First-principles data

At the r2SCAN+rVV10 level, Pmmn CuTe (001) on a P63mc AlN (10-10) substrate shows a shortest distance across of 2.94 Å and an interface dipole of -0.390 eV. At the r2SCAN+rVV10 level, Fm-3m Pd (100) on a Fm-3m CaS (100) substrate (remark: this method failed a lab check: work of separation) shows a work of separation of 1.54 J/m². According to r2SCAN+rVV10 with HSE06 band edges, Fm-3m NaBr (100) on Pm-3m SrTiO3 (100) has a valence offset (film less substrate) of 1.18 eV and a conduction offset (film less substrate) of 3.18 eV. At the r2SCAN+rVV10 level, P63/mmc WSe2 (0001) on a P-3m1 Tm2O2S (0001) substrate shows a work of separation of 0.364 J/m², a shortest distance across of 3.28 Å and an interface dipole of -0.104 eV. According to DFT-r2SCAN, VW5B3 (Cm) has an energy of formation of -0.4 eV per atom. According to r2SCAN+rVV10 with HSE06 band edges, P63mc PbI2 (0001) [4H polytype] on P3121 BeF2 (10-11) has a valence offset (film less substrate) of 5.89 eV and a conduction offset (film less substrate) of -2.98 eV. At the DFT-PBEsol level, NdPtAl3 (I4mm) shows a bulk modulus of 102 GPa. According to r2SCAN+rVV10, P63mc BeO (10-10) on a Pnnm RuSb2 (010) substrate has a work of separation of 0.349 J/m², a shortest distance across of 2.94 Å and an interface dipole of -0.0382 eV. According to r2SCAN+rVV10, Pm-3n W (110) on a Pm-3n Nb3Au (110) substrate, fit 3 has a work of separation of 7.17 J/m², a shortest distance across of 2.56 Å and a contact potential of 0.516 eV. At the DFT-r2SCAN level, NiGe on a GaP (110) substrate shows an interface energy of 1.17 J/m². According to a dielectric-dependent hybrid + SOC, SrSnO3/AgNbO3 grown on KTaO3(001) has a hole barrier from the first layer into the second of -1.40 eV, a calculated first layer's gap of 4.52 eV and a calculated second layer's gap of 2.25 eV. At the r2SCAN+rVV10 level, P6/mmm LaZn5(11-21) on P63mc AlN(10-10) (remark: this method failed a lab check: work of separation) shows a work of separation of 2.11 J/m². When W on Al2O3 is measured, the Schottky barrier for electrons is 3.9 eV (film, STM hot-electron injection). At the r2SCAN+rVV10 with HSE06 band edges level, the Im-3m W (110)/R-3c Al2O3 (0001) contact, fit 3 (remark: this method failed a lab check: a barrier's change between two metals on one substrate) shows an electron barrier of 4.68 eV and a hole barrier of 3.52 eV. According to r2SCAN+rVV10, a bilayer with MoTeS on top of WTe2 (remark: unreliable, as it has next to no gap) has a binding energy of 18.1 meV/Å², a spacing of 3.59 Å and an interface dipole of 0.222 eV. At the r2SCAN+rVV10 level, Cmc21 BaMgF4 (010) on a Pnma SrSnO3 (001) substrate shows a work of separation of 1.01 J/m², a shortest distance across of 2.43 Å and an interface dipole of 0.148 eV. According to DFT-r2SCAN, NiSi on a Si (111) substrate has an interface energy of 1.21 J/m².